compound, case, method, remark, QCC C_Q for In-115 [MHz]
amorphous InGaZnO4 (cooled at 270 K/ps), "In atom (bonded to 6 O at 2.12 to 2.22 Å), defect-free, quenched sample 6", r²SCAN with semicore states, "such values missed their lab check, which had only other elements; a learned potential made the glass", -118